* Al3 Mg2 Pd1 [R-3m, no. 166]: r²SCAN (remark: metallic, and in good metals electrons carry most of the heat) Pugh's ductility index (B/G) 1.81, longitudinal acoustic velocity 6.40 km/s, shear-wave speed cs 3.61 km/s, Debye velocity 4.02 km/s, characteristic Debye temperature Θ 464 K, minimum lattice contribution to the thermal conductivity 1.1 W m-1 K-1
* La2Zn4AlSi3 [P-4m2]: r²SCAN intensity reflection coefficient at 450 nm 55 %, intensity reflection coefficient at 550 nm 56 %, intensity reflection coefficient at 633 nm 56 %, intensity reflection coefficient at 650 nm 56 %
* Mo4 V5 [I4/mmm, no. 139]: r²SCAN E_f -0.1 eV/atom
* Cu2Si [Cmmm]: r²SCAN product of resistivity and electron mean free path along the least favourable axis 10.7 ×10⁻¹⁶ Ω m²